First-principles data

Br$_{3}$NP$_{2}$Sr$_{6}$ (C2/m) by r²SCAN+rVV10 → formation energy -1.71 eV per atom
C$_{11}$H$_{14}$N$_{2}$O$_{5}$ (P-1) by r²SCAN+rVV10 → formation energy -0.28 eV per atom
GaI$_{4}$In$_{2}$Li (P2/m) by r²SCAN+rVV10 → formation energy -0.62 eV per atom
CaCo$_{2}$Ga$_{9}$ (P6/mmm) by DFT-r2SCAN → formation energy -0.28 eV per atom
Mg3InGa2 (P4/mmm) by DFT-r2SCAN → formation energy -0.13 eV per atom
LaPRu$_{2}$ (Cmcm) by DFT-r2SCAN → formation energy -0.83 eV per atom
Cu4MgGa2Al2O4(AsO4)4 (P1) by DFT-r2SCAN → formation energy -1.67 eV per atom
Fe$_{2}$Ni$_{5}$Pt$_{5}$ (C2/m) by DFT-r2SCAN → formation energy -0.19 eV per atom